Relaxed structures from a DFT study of C on Ge's site at the Lomer edge dislocation in Ge (Fd-3m)

They can include metastable forms and reference structures, such as a clean host or a free molecule. Learned potentials proposed many of the starting structures, and made any amorphous part.

The defect in the dipole's cell (CGe559, charge +2), relaxed in r2SCAN:
560
Lattice="19.962 -20.1924 -2.0262 19.9653 20.1924 1.9898 0 0 16.0607" pbc="T T T"
Ge 12.618 -12.152 -0.06
Ge 27.857 -0.498 -0.058
Ge 33.374 -0.498 -0.064
Ge 20.05 -18.036 -0.021
Ge 22.154 -16.591 -0.024
Ge 18.174 -16.547 -0.022
Ge 20.495 -12.271 -0.024
Ge 24.504 -12.269 -0.027
Ge 16.598 -12.206 -0.017
Ge 14.635 -10.814 -0.042
Ge 18.569 -10.787 -0.019
Ge 22.504 -10.817 -0.027
Ge 26.571 -10.842 -0.028
Ge 8.639 -6.784 -0.007
Ge 12.636 -6.783 -0.013
Ge 16.517 -6.616 -0.016
Ge 20.4 -6.485 -0.025
Ge 24.436 -6.44 -0.028
Ge 28.563 -6.296 -0.029
Ge 32.66 -6.298 -0.031
Ge 10.639 -5.487 -0.008
Ge 6.773 -5.277 -0.007
Ge 14.507 -5.275 -0.012
Ge 18.358 -5.059 -0.019
Ge 22.343 -5.024 -0.025
Ge 26.408 -4.941 -0.028
Ge 34.814 -4.944 -0.034
Ge 30.612 -4.76 -0.03
Ge 9.39 -1.322 -0.009
Ge 11.883 -1.322 -0.006
Ge 1.601 -0.75 -0.003
Ge 5.63 -0.829 -0.004
Ge 15.644 -0.828 -0.016
Ge 19.684 -0.747 -0.021
Ge 23.737 -0.681 -0.028
Ge 37.487 -0.684 -0.04
Ge 30.617 4.183 1.861
Ge 28.638 8.036 1.934
Ge 19.685 -19.443 1.987
Ge 22.34 -15.157 1.984
Ge 18.365 -15.131 1.986
Ge 20.402 -13.696 1.984
Ge 24.428 -13.736 1.981
Ge 16.53 -13.578 1.989
Ge 14.644 -9.463 1.971
Ge 10.64 -9.443 1.992
Ge 18.568 -9.396 1.988
Ge 22.507 -9.363 1.981
Ge 26.575 -9.336 1.98
Ge 30.609 -9.329 1.978
Ge 8.629 -8.121 1.998
Ge 12.658 -8.119 1.993
Ge 16.577 -8.006 1.982
Ge 20.496 -7.912 1.984
Ge 24.507 -7.909 1.98
Ge 28.586 -7.816 1.978
Ge 10.637 -4.187 2
Ge 6.862 -3.917 2.002
Ge 14.411 -3.915 1.995
Ge 18.164 -3.644 1.987
Ge 22.16 -3.588 1.98
Ge 26.288 -3.462 1.968
Ge 34.938 -3.466 1.963
Ge 30.616 -3.214 1.972
Ge 8.864 -2.612 1.998
Ge 12.41 -2.612 2.002
Ge 5.186 -2.228 2.004
Ge 16.092 -2.225 1.993
Ge 20.049 -2.155 1.989
Ge 24.08 -2.097 1.981
Ge 37.144 -2.1 1.968
Ge 28.261 -1.923 1.962
Ge 32.968 -1.924 1.956
Ge 8.271 1.966 2
Ge 13.006 1.965 1.995
Ge 4.106 2.108 2.004
Ge 17.177 2.106 1.991
Ge 21.204 2.153 1.986
Ge 25.165 2.226 1.983
Ge 36.064 2.23 1.971
Ge 28.843 2.614 1.971
Ge 32.389 2.614 1.973
Ge 10.637 3.238 1.997
Ge 6.302 3.494 2
Ge 14.979 3.49 1.996
Ge 19.098 3.594 1.994
Ge 23.09 3.639 1.991
Ge 26.843 3.917 1.976
Ge 34.391 3.919 1.968
Ge 8.621 7.83 1.997
Ge 12.668 7.828 1.995
Ge 16.748 7.918 1.994
Ge 20.759 7.914 1.99
Ge 24.656 7.981 1.987
Ge 10.644 9.34 1.996
Ge 14.679 9.346 1.994
Ge 18.748 9.368 1.992
Ge 22.685 9.399 1.989
Ge 26.625 9.374 1.959
Ge 30.613 9.415 1.972
Ge 24.729 13.571 1.988
Ge 16.823 13.746 1.993
Ge 20.852 13.699 1.991
Ge 22.893 15.126 1.99
Ge 18.914 15.162 1.99
Ge 30.614 5.457 3.929
Ge 20.054 -18.036 3.995
Ge 22.157 -16.591 3.991
Ge 18.177 -16.547 3.994
Ge 20.5 -12.268 3.993
Ge 24.506 -12.268 3.989
Ge 16.598 -12.21 3.997
Ge 12.651 -12.104 4
Ge 10.648 -10.773 4.005
Ge 14.66 -10.782 3.999
Ge 18.57 -10.79 3.995
Ge 22.507 -10.813 3.99
Ge 26.572 -10.84 3.988
Ge 8.639 -6.792 4.008
Ge 12.636 -6.791 4.002
Ge 16.505 -6.636 3.996
Ge 20.4 -6.485 3.989
Ge 24.438 -6.434 3.983
Ge 28.564 -6.293 3.984
Ge 32.66 -6.295 3.982
Ge 10.639 -5.494 4.006
Ge 6.776 -5.282 4.008
Ge 14.505 -5.28 4.003
Ge 18.348 -5.072 3.993
Ge 22.342 -5.022 3.989
Ge 26.411 -4.932 3.98
Ge 34.81 -4.935 3.974
Ge 30.612 -4.757 3.98
Ge 9.39 -1.322 4.005
Ge 11.883 -1.323 4.008
Ge 5.633 -0.83 4.011
Ge 15.641 -0.828 3.998
Ge 1.605 -0.749 4.012
Ge 19.679 -0.747 3.993
Ge 23.73 -0.683 3.989
Ge 37.494 -0.685 3.977
Ge 27.842 -0.535 3.986
Ge 33.39 -0.536 3.98
Ge 7.861 0.549 4.008
Ge 13.415 0.548 4.003
Ge 3.76 0.691 4.011
Ge 17.523 0.688 4
Ge 21.572 0.748 3.997
Ge 25.613 0.832 3.992
Ge 35.62 0.834 3.978
Ge 29.373 1.335 3.982
Ge 31.862 1.335 3.984
Ge 10.642 4.775 4.005
Ge 6.437 4.957 4.007
Ge 14.848 4.954 4.003
Ge 18.91 5.029 4
Ge 22.891 5.055 3.996
Ge 26.743 5.271 3.985
Ge 34.484 5.274 3.979
Ge 8.592 6.311 4.005
Ge 12.691 6.309 4.003
Ge 16.82 6.45 4.003
Ge 20.853 6.488 4.001
Ge 24.732 6.61 3.994
Ge 28.627 6.762 3.981
Ge 32.606 6.763 3.974
Ge 26.605 10.725 3.973
Ge 18.748 10.822 4
Ge 22.684 10.789 3.996
Ge 14.681 10.852 4.002
Ge 24.676 12.18 3.984
Ge 16.748 12.278 4
Ge 20.757 12.272 3.997
Ge 12.67 12.374 4.002
Ge 23.081 16.541 3.999
Ge 19.095 16.598 3.997
Ge 21.204 18.033 3.996
Ge 19.687 -19.445 6.001
Ge 22.34 -15.157 6
Ge 18.365 -15.131 6.002
Ge 20.402 -13.696 6
Ge 24.428 -13.736 5.997
Ge 16.53 -13.578 6.005
Ge 14.646 -9.462 6.023
Ge 10.64 -9.443 6.016
Ge 18.57 -9.395 6.001
Ge 22.51 -9.358 5.997
Ge 26.576 -9.333 5.995
Ge 30.609 -9.326 5.993
Ge 8.629 -8.121 6.02
Ge 12.658 -8.119 6.014
Ge 16.578 -8.005 6.013
Ge 20.497 -7.911 5.999
Ge 24.511 -7.901 5.996
Ge 28.586 -7.812 5.994
Ge 10.636 -4.188 6.011
Ge 6.862 -3.917 6.014
Ge 14.411 -3.916 6.008
Ge 18.161 -3.646 5.996
Ge 22.157 -3.59 5.995
Ge 26.278 -3.477 5.994
Ge 34.948 -3.481 5.989
Ge 30.616 -3.226 5.992
Ge 8.864 -2.613 6.012
Ge 12.41 -2.612 6.016
Ge 5.187 -2.228 6.017
Ge 16.091 -2.225 6.007
Ge 20.047 -2.156 6.001
Ge 24.077 -2.099 5.999
Ge 37.147 -2.102 5.985
Ge 28.25 -1.952 5.995
Ge 32.978 -1.953 5.989
Ge 8.272 1.966 6.015
Ge 13.006 1.964 6.01
Ge 4.108 2.108 6.019
Ge 17.175 2.106 6.006
Ge 21.201 2.153 6.002
Ge 25.161 2.225 5.998
Ge 36.069 2.228 5.986
Ge 28.841 2.615 5.99
Ge 32.393 2.615 5.993
Ge 10.638 3.239 6.012
Ge 6.303 3.494 6.015
Ge 14.978 3.49 6.011
Ge 19.096 3.595 6.009
Ge 23.087 3.639 6.006
Ge 26.84 3.916 5.997
Ge 34.395 3.917 5.99
Ge 30.618 4.184 5.993
Ge 8.621 7.832 6.013
Ge 12.668 7.829 6.011
Ge 16.746 7.919 6.01
Ge 20.754 7.917 6.007
Ge 24.656 7.978 6.001
Ge 28.604 8.087 5.996
Ge 10.644 9.342 6.012
Ge 14.678 9.348 6.01
Ge 18.745 9.371 6.01
Ge 22.684 9.395 6.004
Ge 26.599 9.407 6.001
Ge 24.742 13.549 6
Ge 20.853 13.699 6.005
Ge 16.821 13.752 6.004
Ge 22.904 15.112 6.002
Ge 18.915 15.164 6.003
Ge 20.051 -18.037 8.01
Ge 22.154 -16.592 8.006
Ge 18.175 -16.548 8.008
Ge 20.496 -12.27 8.009
Ge 24.505 -12.268 8.004
Ge 16.599 -12.206 8.01
Ge 14.636 -10.814 8.039
Ge 18.57 -10.786 8.009
Ge 22.505 -10.815 8.004
Ge 26.571 -10.841 8.003
Ge 8.639 -6.783 8.023
Ge 12.636 -6.783 8.017
Ge 16.517 -6.616 8.01
Ge 20.402 -6.483 8.005
Ge 24.439 -6.433 8.007
Ge 28.564 -6.292 8.004
Ge 32.659 -6.294 8.002
Ge 10.639 -5.487 8.022
Ge 6.773 -5.277 8.024
Ge 14.508 -5.274 8.019
Ge 18.358 -5.058 8.008
Ge 22.344 -5.021 8.006
Ge 26.413 -4.931 8.009
Ge 34.809 -4.934 8.004
Ge 30.612 -4.756 8.005
Ge 9.39 -1.323 8.019
Ge 11.883 -1.323 8.022
Ge 1.606 -0.752 8.026
Ge 5.633 -0.83 8.025
Ge 15.641 -0.829 8.013
Ge 19.678 -0.749 8.007
Ge 23.73 -0.684 8.006
Ge 37.494 -0.686 7.993
Ge 27.842 -0.534 8.003
Ge 33.39 -0.536 7.997
Ge 7.861 0.548 8.023
Ge 13.415 0.547 8.018
Ge 3.76 0.69 8.025
Ge 17.523 0.688 8.015
Ge 21.571 0.746 8.011
Ge 25.613 0.832 8.008
Ge 35.62 0.834 7.994
Ge 29.373 1.336 7.999
Ge 31.862 1.335 8.001
Ge 10.642 4.775 8.02
Ge 6.437 4.957 8.023
Ge 14.848 4.954 8.018
Ge 18.91 5.029 8.016
Ge 22.891 5.055 8.012
Ge 26.743 5.271 8.006
Ge 34.484 5.274 8
Ge 8.592 6.311 8.021
Ge 12.691 6.309 8.019
Ge 16.82 6.45 8.018
Ge 20.853 6.488 8.016
Ge 24.732 6.609 8.01
Ge 28.627 6.762 8.014
Ge 32.605 6.763 8.008
Ge 26.604 10.726 8.027
Ge 18.745 10.827 8.016
Ge 22.683 10.79 8.01
Ge 14.68 10.855 8.018
Ge 24.675 12.182 8.017
Ge 16.744 12.286 8.016
Ge 20.756 12.274 8.012
Ge 12.669 12.378 8.018
Ge 23.082 16.54 8.007
Ge 19.098 16.596 8.012
Ge 21.206 18.032 8.006
Ge 12.619 -12.152 8.061
Ge 30.615 5.457 8.054
Ge 19.678 -19.444 10.017
Ge 22.337 -15.159 10.015
Ge 18.358 -15.134 10.019
Ge 20.398 -13.699 10.016
Ge 24.426 -13.737 10.012
Ge 16.537 -13.568 10.017
Ge 10.64 -9.434 10.03
Ge 14.662 -9.433 10.018
Ge 18.572 -9.393 10.016
Ge 22.509 -9.362 10.011
Ge 26.576 -9.335 10.011
Ge 30.609 -9.328 10.008
Ge 8.627 -8.113 10.033
Ge 12.66 -8.112 10.027
Ge 16.593 -7.986 10.018
Ge 20.499 -7.911 10.014
Ge 24.509 -7.908 10.011
Ge 28.586 -7.816 10.009
Ge 10.636 -4.184 10.028
Ge 6.861 -3.914 10.031
Ge 14.411 -3.913 10.024
Ge 18.165 -3.641 10.015
Ge 22.16 -3.588 10.012
Ge 26.288 -3.461 10.02
Ge 34.938 -3.466 10.016
Ge 30.616 -3.214 10.013
Ge 8.864 -2.61 10.028
Ge 12.41 -2.61 10.032
Ge 5.185 -2.226 10.033
Ge 16.093 -2.223 10.023
Ge 20.051 -2.153 10.019
Ge 24.081 -2.097 10.017
Ge 37.143 -2.099 10.003
Ge 28.261 -1.923 10.028
Ge 32.968 -1.923 10.023
Ge 8.272 1.965 10.03
Ge 13.006 1.964 10.025
Ge 4.106 2.108 10.034
Ge 17.177 2.105 10.022
Ge 21.203 2.152 10.017
Ge 25.165 2.226 10.014
Ge 36.064 2.229 10.001
Ge 28.843 2.614 10.009
Ge 32.39 2.615 10.012
Ge 10.637 3.238 10.027
Ge 6.302 3.494 10.03
Ge 14.979 3.489 10.026
Ge 19.098 3.594 10.025
Ge 23.089 3.638 10.021
Ge 26.843 3.917 10.017
Ge 34.391 3.918 10.01
Ge 8.621 7.831 10.028
Ge 12.668 7.829 10.026
Ge 16.747 7.919 10.025
Ge 20.758 7.915 10.022
Ge 24.656 7.981 10.014
Ge 10.644 9.341 10.027
Ge 14.679 9.348 10.025
Ge 18.747 9.37 10.023
Ge 22.685 9.399 10.018
Ge 26.625 9.374 10.042
Ge 30.613 9.415 10.018
Ge 24.729 13.572 10.014
Ge 20.851 13.701 10.02
Ge 16.819 13.753 10.027
Ge 22.893 15.127 10.016
Ge 18.913 15.165 10.021
Ge 30.617 4.183 10.125
Ge 28.638 8.037 10.057
Ge 20.01 -18.032 12.026
Ge 22.13 -16.592 12.022
Ge 18.117 -16.549 12.024
Ge 20.5 -12.269 12.023
Ge 24.506 -12.269 12.019
Ge 16.605 -12.202 12.027
Ge 12.67 -12.087 12.03
Ge 10.648 -10.775 12.036
Ge 14.674 -10.765 12.029
Ge 18.576 -10.786 12.025
Ge 22.507 -10.815 12.019
Ge 26.572 -10.842 12.018
Ge 8.638 -6.781 12.039
Ge 12.636 -6.78 12.032
Ge 16.516 -6.617 12.027
Ge 20.401 -6.484 12.02
Ge 24.436 -6.44 12.017
Ge 28.563 -6.296 12.017
Ge 32.66 -6.298 12.015
Ge 10.639 -5.486 12.037
Ge 6.772 -5.275 12.039
Ge 14.508 -5.273 12.034
Ge 18.357 -5.059 12.025
Ge 22.343 -5.024 12.021
Ge 26.408 -4.941 12.018
Ge 34.814 -4.944 12.012
Ge 30.612 -4.76 12.015
Ge 9.39 -1.32 12.036
Ge 11.883 -1.321 12.039
Ge 5.63 -0.829 12.042
Ge 15.644 -0.827 12.029
Ge 1.6 -0.748 12.044
Ge 19.684 -0.746 12.026
Ge 23.737 -0.681 12.024
Ge 37.487 -0.684 12.011
Ge 27.859 -0.497 12.047
Ge 33.374 -0.498 12.041
Ge 7.859 0.549 12.039
Ge 13.417 0.548 12.034
Ge 3.755 0.69 12.041
Ge 17.528 0.688 12.031
Ge 21.58 0.747 12.027
Ge 25.623 0.832 12.022
Ge 35.61 0.833 12.008
Ge 10.642 4.775 12.035
Ge 6.435 4.957 12.038
Ge 14.85 4.953 12.033
Ge 18.914 5.028 12.031
Ge 22.897 5.052 12.029
Ge 26.733 5.285 12.018
Ge 34.495 5.289 12.012
Ge 8.591 6.31 12.036
Ge 12.692 6.308 12.034
Ge 16.822 6.449 12.033
Ge 20.856 6.486 12.032
Ge 24.725 6.619 12.022
Ge 18.746 10.823 12.031
Ge 22.681 10.792 12.025
Ge 26.586 10.756 12.02
Ge 14.68 10.853 12.033
Ge 24.659 12.201 12.021
Ge 16.746 12.278 12.031
Ge 20.754 12.274 12.027
Ge 12.669 12.375 12.033
Ge 23.079 16.545 12.026
Ge 19.095 16.598 12.029
Ge 21.202 18.036 12.025
Ge 29.381 1.394 12.051
Ge 31.854 1.394 12.053
Ge 28.672 6.693 12.085
Ge 32.559 6.695 12.077
Ge 30.615 5.272 12.326
Ge 19.678 -19.445 14.033
Ge 22.336 -15.159 14.029
Ge 18.358 -15.133 14.029
Ge 20.398 -13.699 14.028
Ge 24.426 -13.737 14.026
Ge 16.537 -13.567 14.037
Ge 10.64 -9.434 14.038
Ge 14.662 -9.433 14.037
Ge 18.572 -9.394 14.033
Ge 22.509 -9.362 14.027
Ge 26.576 -9.336 14.025
Ge 30.609 -9.329 14.023
Ge 8.627 -8.113 14.046
Ge 12.66 -8.112 14.041
Ge 16.594 -7.986 14.039
Ge 20.499 -7.911 14.03
Ge 24.509 -7.908 14.026
Ge 28.586 -7.816 14.024
Ge 10.637 -4.184 14.044
Ge 6.861 -3.914 14.047
Ge 14.411 -3.913 14.04
Ge 18.164 -3.642 14.03
Ge 22.158 -3.591 14.027
Ge 26.278 -3.478 14.024
Ge 34.948 -3.482 14.02
Ge 30.616 -3.226 14.023
Ge 8.864 -2.61 14.043
Ge 12.411 -2.609 14.047
Ge 5.185 -2.226 14.049
Ge 16.092 -2.223 14.039
Ge 20.05 -2.155 14.034
Ge 24.079 -2.101 14.03
Ge 37.145 -2.104 14.016
Ge 28.251 -1.953 14.025
Ge 32.977 -1.953 14.019
Ge 8.266 1.966 14.046
Ge 13.011 1.965 14.041
Ge 4.089 2.109 14.049
Ge 17.193 2.107 14.037
Ge 21.243 2.158 14.033
Ge 25.249 2.232 14.029
Ge 35.979 2.234 14.017
Ge 29.06 2.852 14.022
Ge 32.173 2.853 14.023
Ge 10.637 3.24 14.043
Ge 6.293 3.494 14.045
Ge 14.987 3.49 14.042
Ge 19.121 3.594 14.04
Ge 23.146 3.638 14.036
Ge 26.917 3.949 14.027
Ge 34.317 3.95 14.02
C 30.616 4.132 14.023
Ge 8.621 7.83 14.043
Ge 12.668 7.828 14.041
Ge 16.745 7.918 14.04
Ge 20.754 7.916 14.037
Ge 24.651 7.985 14.03
Ge 28.585 8.104 14.026
Ge 10.644 9.34 14.042
Ge 14.678 9.347 14.04
Ge 18.744 9.369 14.039
Ge 22.679 9.4 14.033
Ge 26.585 9.425 14.032
Ge 24.73 13.57 14.031
Ge 16.823 13.746 14.038
Ge 20.852 13.7 14.036
Ge 22.894 15.126 14.033
Ge 18.913 15.163 14.035
Ge 30.616 5.27 15.718
Ge 13.417 0.548 16.05
Ge 17.528 0.688 16.047
Ge 21.579 0.746 16.042
Ge 25.622 0.832 16.039
Ge 35.61 0.833 16.025
Ge 29.381 1.393 15.992
Ge 31.853 1.393 15.993
Ge 14.85 4.953 16.048
Ge 18.914 5.028 16.045
Ge 22.898 5.052 16.039
Ge 26.732 5.286 16.033
Ge 34.495 5.289 16.027
Ge 12.692 6.308 16.048
Ge 16.822 6.449 16.047
Ge 20.857 6.485 16.043
Ge 24.725 6.62 16.041
Ge 28.674 6.692 15.97
Ge 32.558 6.695 15.966
Ge 18.746 10.823 16.046
Ge 22.681 10.792 16.042
Ge 26.586 10.756 16.04
Ge 14.68 10.852 16.048
Ge 24.658 12.201 16.042
Ge 16.746 12.278 16.046
Ge 20.754 12.273 16.043
Ge 12.669 12.374 16.048
Ge 23.08 16.543 16.042
Ge 19.097 16.595 16.043
Ge 21.203 18.034 16.04
Ge 7.859 0.548 16.055
Ge 3.755 0.69 16.057
Ge 10.642 4.775 16.051
Ge 6.435 4.957 16.053
Ge 8.591 6.31 16.05
